formula & symmetry & functional & average H nearest-neighbor distance [Å] \\
\hline
AlCs2H3F2 & Amm2, #38 & HSE06 & 1.717 \\
ScK3H6 & C2/m, #12 & HSE06 & 1.992 \\